{"formula": "Sc6SbS4", "sg": "Cmcm", "xc": "DFT-r2SCAN", "formation energy per atom [eV/atom]": -1.77}